compound & space group & system & theory & remark & result \\
\hline
P_S in free-standing monolayer 2H-MoS$_{2}$ under 2% biaxial compressive strain & - & - & r²SCAN+rVV10 & a lower bound, as the guest's own compounds aren't counted; not checked against measurements & neutral-defect formation energy (molybdenum-rich, P from black phosphorus) 0.84 eV; neutral-defect formation energy (sulfur-rich, P from black phosphorus) 2.20 eV \\
GaN, layered hexagonal, buckling suppressed by constraint, cation-site dopants Be (25%) and Si (25%) & - & σ = 0, single SQS configuration, Ga$_{24}$Be$_{12}$Si$_{12}$N$_{48}$ & r²SCAN+rVV10 & - & volume per cation 19.83 Å^3; unit-cell c/a ratio 1.523 \\
cobalt (Co) & P6$_{3}$/mmc & fully relaxed (11$\bar{2}$2)[11$\bar{2}$$\bar{3}$] shear deformation & RPBE & the same calculation in PBEsol missed its lab check; the functionals may not fail in the same way & ideal shear strength (first maximum of the true stress) 7.84 GPa \\
V_Si near the interface of SiO$_{2}$ on strain-relaxed Si$_{0.25}$Ge$_{0.75}$(001) & - & depth in Si$_{0.25}$Ge$_{0.75}$ = 2.4 Å relative to interface 1, first-shell neighbours 2×Ge, 2×Si & TASK & one site in one model; includes a wider rearrangement of the stack; the same calculation in HSE06 missed its lab check & (0/-1) charge transition level above the VBM of Si$_{0.25}$Ge$_{0.75}$ 0.00 eV \\
SiH$_{2}$I$_{2}$* → SiH$_{2}$I* + I* on Ru/Si-terminated RuSi(110) (CsCl-type) with 12.3 O per nm² already adsorbed & - & slab area 0.97 × 10⁻¹⁴ cm² per cell & rev-vdW-DF2 & this method missed its lab check on clean surfaces' barriers; the surface itself rearranges; the layer rearranges into a lower form than its reference; it may split as it lands; the layer has a lower arrangement that the search missed; counts from the reactant's rearranged layer; the search may have missed a lower arrangement of the layer; may include a further rebuilding of the surface & intrinsic activation energy of the surface step, from the adsorbed reactant 1.47 eV \\
gaseous CuO(acac) & - & acac: acetylacetonate & r²SCAN-D4//ωB97X-D3(BJ) & the singlet is spin-contaminated, so the true gap may be twice this & singlet–triplet energy difference (singlet minus triplet) 27.0 kJ mol⁻¹ \\
ferroelectric LN & - & Co$_{\mathrm{Nb}}$, dopant-favourable growth limit, (Δμ_Co, Δμ_Nb) = (-1.87, -7.72) eV with respect to the elements & r²SCAN with HSE06 band edges & not checked against measurements & formation energy at the VBM for charge state -3 10.38 eV; defect formation energy with E$_{F}$ halfway between the VBM and CBM 2.31 eV \\
niobium trialuminide (NbAl$_{3}$) & I4/mmm & Os$_{\mathrm{Nb}}$, chemical-potential range limited by precipitation of the pure elements or by vacancies forming spontaneously, without other compounds as competing phases & optB86b-vdW on r²SCAN geometries & not checked against measurements & heat of solution of bulk osmium at the Nb-rich limit 1.34 eV; heat of solution of bulk osmium at the Al-rich limit -0.34 eV \\